DD-RSH-CAM run on cristobalite-like germanium(IV) selenide (I-42d, #122), Mn_{Ge} defect finished: distance from the Mn atom to its nearest neighbour, Se (charge +1) = 2.53 Å, displacement of the Mn atom from the lattice site (charge +1) = 0.07 Å, distance from the Mn atom to its nearest neighbour, Se (charge 0) = 2.51 Å, displacement of the Mn atom from the lattice site (charge 0) = 0.28 Å, distance from the Mn atom to its nearest neighbour, Se (charge -1) = 2.51 Å, displacement of the Mn atom from the lattice site (charge -1) = 0.02 Å
r2SCAN on r2SCAN+rVV10 geometries run on (101)-oriented α-cristobalite SiO2 with a single-silanol surface concentration of 4.9 × 10¹⁴ cm⁻², surface O atom (bonded to Si, and to Fe of the adsorbate; 0.3 Å below the adsorbate-free surface's top heavy atom) beside the adsorbed product of the step O-Fe(C5H5)* + H2O → O-Fe(OH)* + CpH (earlier: FeCp2 binds at O-H and loses Cp as CpH), adsorbate coverage of 0.61 per nm² (remark: the product may have lower forms; less sure, as electrons probably drifted into a level that the hole pulls down) finished: Bader charge of O (with the core hole, counting its charge) = -0.84 e
G0W0@ωB97X-D3(BJ)//ωB97X-D3(BJ) run on gaseous MnBr(CO)4, name: bromotetracarbonylmanganese (remark: not checked against measurements) finished: binding energy of occupied level 7 (counted from the highest, with levels of like energy grouped) = 15.1 eV, binding energy of occupied level 8 (counted from the highest, with levels of like energy grouped) = 15.2 eV, binding energy of occupied level 9 (counted from the highest, with levels of like energy grouped) = 15.4 eV, binding energy of occupied level 10 (counted from the highest, with levels of like energy grouped) = 16.4 eV, binding energy of occupied level 11 (counted from the highest, with levels of like energy grouped) = 16.8 eV, binding energy of occupied level 12 (counted from the highest, with levels of like energy grouped) = 17.4 eV
LDA run on tetragonal (P42/nmc) ZrO2 co-doped with 3.12 at.% Si and 3.12 at.% Sn (cation basis), zero stress, one Zr30SiSnO64 special quasirandom structure (SQS) (remark: not checked against measurements) finished: shortest edge of the pseudocubic cell = 5.025 Å, middle edge of the pseudocubic cell = 5.035 Å, longest edge of the pseudocubic cell = 5.101 Å
rev-vdW-DF2 run on Al(CH3)3I(ads) → Al(CH3)3(ads) + I(ads) on Al-terminated D023-ZrAl3(110) (remark: this method missed its lab check; an adsorbate has partly split; only an estimate, as no saddle converged) finished: activation barrier from the adsorbed reactant = 0.13 eV
RPBE//r2SCAN+rVV10 run on Br-adsorbed Si(111) (θ = 7.8 Br/nm², clean starting surface: 2×2 with adatoms and rest atoms), reaction Br(g) → Br(surface), 1.53 nm² surface cell (remark: r2SCAN+rVV10 missed its lab check on metals; a rebuilt layer, which a real surface needn't reach) finished: mean reaction energy (from zero up to this coverage) = -2.87 eV
binary-encounter-Bethe (BEB) theory on Hartree-Fock orbitals with an ωB97M-V threshold run on gaseous BBr3(NHMe2), name: tribromo(dimethylamine)boron (remark: not checked against measurements) finished: electron-impact ionization rate coefficient (Maxwellian electrons, kT = 2 eV) = 6.9e-16 m³/s, electron-impact ionization rate coefficient (Maxwellian electrons, kT = 3 eV) = 5.4e-15 m³/s, electron-impact ionization rate coefficient (Maxwellian electrons, kT = 5 eV) = 3.3e-14 m³/s, electron-impact ionization rate coefficient (Maxwellian electrons, kT = 10 eV) = 1.6e-13 m³/s
HSE06 ΔSCF on r2SCAN geometries run on alpha-quartz germanium(IV) oxide, Y_{Ge} defect, charge -1, atom: O with 1 Ge at 1.70 Å and 1 Y at 2.11 Å, 2.1 Å from the defect (remark: such values missed their lab check) finished: core-level O 1s binding-energy shift (relative to the perfect crystal) = -2.27 eV